First-principles data

Q: What does DD-PBE0 on HSE06 geometries give for Sc on Mg's site in MgO in Fm-3m (charge 0, spin 1/2, about D4h symmetry, nucleus: Sc with 6 O at 2.14 to 2.21 Å, part of the defect and with the most spin)?
A: The integrated spin magnetization in the atom's Voronoi volume is 0.761 electrons.

Q: What does LC-ωPBE-D3(BJ)/SMD//B3LYP-D4 give for the aqueous oxidation of the Cd-Te bond of Cd(OH)(H2O)2-TeH (a cluster model of CdTe) by Br2 (3 further explicit waters, etchant at 1 mol/L, an alternative to the lowest path found, multistep oxidation) (remark: this method missed its lab check; rough, as a constrained structure stands in for a saddle; the vibrations don't confirm a saddle; the metal has fewer neighbors than in many solids, so may react far more easily than its film; the metal may hold too few waters; ωB97M-V's barriers on metals are below measured ones)?
A: The largest free energy barrier at 25 °C measured from the reactants or any preceding minimum is 12.6 kJ/mol.

Task: estimate the HSE06 result for a Ni_Ti center in anatase TiO2 (charge +1, spin 1/2, about Cs symmetry, nucleus: Ti with 6 O at 1.87 to 2.39 Å, 2.39 Å from the atom with the most spin) (remark: hardly checked against measurements for such a metal; a lower, rearranged state exists).
Answer: smallest-magnitude principal value of the ⁴⁷Ti hyperfine tensor 1.26 MHz, principal titanium-47 hyperfine parameter of intermediate magnitude 1.26 MHz, principal titanium-47 hyperfine parameter of greatest magnitude 1.33 MHz and core-polarization contribution to the ⁴⁷Ti isotropic hyperfine coupling -0.32 MHz

Task: estimate the r2SCAN result for a Ge vacancy with added 4 H near the interface of pseudomorphic Si0.5Ge0.5 on Si(001) (3.5 Å into the Si0.5Ge0.5 from interface 1) (remark: one site in one model; not checked against measurements).
Answer: passivation energy referenced to molecular H2 (negative = exothermic, EF at mid-gap of Si0.5Ge0.5) -1.62 eV

Task: estimate the harmonic transition-state theory on rev-vdW-DF2 result for the reaction SiH3N(CH3)2* → SiH2N(CH3)2* + H* on Si-terminated PtSi(011) (axes b < a < c) precovered with 3.8 N(CH3)2 per nm² (1.58 nm² cell) (remark: this method missed its lab check on clean surfaces' barriers; may be too fast, as any rise to the separated fragments isn't counted).
Answer: log10 k_fwd (s⁻¹) at 200 °C 10.2, log10 k_fwd (s⁻¹) at 300 °C 10.6 and log10 k_fwd (s⁻¹) at 400 °C 10.9

Q: What does r2SCAN give for a Ga atom (bonded to 4 O; to 5 O without the defect; 2.28 Å from the defect) at an O vacancy holding two H (charge +2; as one H on metal and a hydroxyl; the missing O was bonded to 2 In and 2 Ga; nearest metals Ga at 2.0 Å, In at 2.3 Å, Ga at 2.3 Å, In at 3.0 Å and In at 3.3 Å) in a-InGaO (In:Ga = 1:1) (remark: such values missed their lab check; a learned potential made the glass; the sign means little, as η is near 1)?
A: The ⁷¹Ga quadrupole coupling C_Q (eQV_zz/h) is 18.0 MHz and the EFG asymmetry parameter η is 0.99.

Q: What does r2SCAN give for an O atom (bonded to 2 In and 1 Ga; 3.23 Å from the defect) at an O vacancy (charge +2; the missing O was bonded to 1 In, 1 Ga and 2 Zn; nearest metals In at 2.2 Å, Zn at 2.3 Å, Ga at 2.5 Å, Zn at 2.6 Å and In at 3.6 Å) in amorphous In-Ga-Zn oxide (In:Ga:Zn = 3:2:1) (remark: such values missed their lab check; a learned potential made the glass; includes a lasting rearrangement of the glass)?
A: The C_Q(¹⁷O) is 4.27 MHz and the EFG asymmetry parameter η is 0.52.

Q: What does DD-PBE0 on HSE06 geometries give for the N_O-Si_Hf complex in zircon-type HfSiO4 (charge 0, spin 1/2, about Cs symmetry, nucleus: O with 1 Si at 1.63 Å and 2 Hf at 2.11 to 2.27 Å, 2.92 Å from the atom with the most spin, mean of 2 alike)?
A: The ¹⁷O isotropic hyperfine coupling constant is -4.62 MHz, the anisotropic part b of the ¹⁷O hyperfine interaction (A∥ = a_iso + 2b) is -2.54 MHz and the integrated spin magnetization in the atom's Voronoi volume is 0.014 electrons.